Calculated properties

Calculations on a Tl$_\text{Al}$ center in CaZn$_4$Al$_2$ (I4/mmm) (on 1 of 8 sublattice sites) with r²SCAN yield a unit-cell parameter a of 6.808 Å, a c-axis lattice parameter of 5.327 Å, an average of the 10 shortest interatomic distances from the doping site of 2.987 Å and a per-atom volume change ΔV/V$_0$ of 3.648 %.

Calculations on a free-standing 2D crystal of PdBr$_3$ (C2/m) (2 layers thick) with TASK yield a WF of 5.93 eV.

With r²SCAN, we obtain for GeO2 (Pnma) a calculated largest energy gap near the Fermi level of 3.613 eV and a calculated energy gap between occupied and unoccupied states of 3.613 eV. Experimentally, GeO2 (rutile, P42/mnm) has a band gap of 4.68 eV.

Calculations on a V$_\text{Ge}^{0}$ center in NaInGe (F-43m) (24-atom supercell, referenced to the pure elements) with PBEsol yield an E$_f$ of 0.47 eV.